cubic BaZrO3 in Pm-3m, #221, at 4.5 GPa; HSE06; calculated band gap: 4.7 eV; vs observed: BaZrO3 (cubic perovskite, Pm-3m) at ambient pressure: band gap = 5.3 eV
K2CuGaCl6 in Fm-3m, #225, at 3 GPa; PBEsol; lattice constant a: 9.480 Å; density: 3.306 g/cm³; mean distance to the nearest neighbour: 2.558 Å; mean distance from the Cl site to its 2 nearest neighbours: 2.370 Å
osbornite (TiN), -2% biaxial strain in the (110) plane; LDA (VWN); calculated band gap: 0.0 eV; vs observed: unstrained TiN (rock-salt (B1), Fm-3m): band gap = 0 eV (a metal, no gap)
KHgCO3F in P-6m2, #187; LDA; density of states within about 0.2 eV of the Fermi level: 0.045 states/eV per atom
LaPbAlNbO6 in I-4m2; r2SCAN+rVV10 (remark: doubtful); density of states within about 0.4 eV of the Fermi level: 0.386 states/eV per atom
TlCuO in Pmmm, #47; LDA; energy of formation: -0.5 eV/atom
CoPt2Ni3Si6 in P4mm, #99; optB88-vdW; energy of formation: -0.4 eV/atom
MnNi3 in Pm-3m, #221; LAK; density of states at the Fermi level: 0.353 states/eV per atom; mean Fermi velocity: 5.648 10⁵ m/s; spin polarisation near the Fermi level: -20.76 %; largest spin moment on one atom: 3.496 μB; vs observed: ordered moment = 3.18 μB (for Mn, ordered alloy, average Mn moment)